First-principles data

An Ir_{Pt} center in Pt2B [P6_3/mmc] (with 6.25% iridium) was studied in DFT (PBE), where its N(E) within ~0.4 eV of EF equals 0.513 states/eV per atom.

Within TPSS, a neutral H_{i} center in MgCu2-type SrPt2 (periodic cell with 24 atoms) is found to have a N(E) within ~0.4 eV of EF of 0.544 states/eV per atom.

Within DFT-LDA, a neutral Cu-on-Si antisite (10-fold site) in CoCuSi4 [R-3m] (24-atom cell) is found to have a N(E) within ~0.4 eV of EF of 0.343 states/eV per atom.

A N_{B} center in MoAlB MAB phase (1/10 substitution) was studied in r2SCAN meta-GGA, where its N(E) within ~0.4 eV of EF equals 0.236 states/eV per atom.

PtPd2NiSi3Ge [Pm] was studied in LAK, where its N(E) within ~0.4 eV of EF equals 0.253 states/eV per atom.

A neutral Cu vacancy in CuZnO2 [P3m1] (36-atom cell) was studied in DFT (PBEsol), where its N(E) within ~0.4 eV of EF equals 0.593 states/eV per atom.

A P_{C} center in Si3C2Ge [Imm2] (with 25% phosphorus) was studied in r2SCAN meta-GGA, where its N(E) within ~0.4 eV of EF equals 0.146 states/eV per atom.

A neutral W_{Mo} center (site 2 of 2) in NbWMo2S8 [P3m1] (periodic cell with 36 atoms) was studied in GFN1-xTB (tight binding), where its N(E) within ~0.4 eV of EF equals 0.237 states/eV per atom.

A neutral V_{Fe} center in marcasite FeTe2 [Pnnm] (periodic cell with 24 atoms) was studied in DFT (PBEsol), where its N(E) within ~0.4 eV of EF equals 0.537 states/eV per atom.

Within DFT (PBEsol), a Ge_{Si} center in α-Pt2Si (1/8 substitution) is found to have a N(E) within ~0.4 eV of EF of 0.266 states/eV per atom.

Within DFT (PBEsol), a neutral Mo-on-Al antisite (next to 9 Al and 3 Nb) in NbMoAl10 [R-3] (48-atom cell) is found to have a N(E) within ~0.4 eV of EF of 0.276 states/eV per atom.

Within DFT (PBEsol), a Si_{W} center in HfWO4 [Cmmm] (1/4 substitution) is found to have a N(E) within ~0.4 eV of EF of 0.505 states/eV per atom.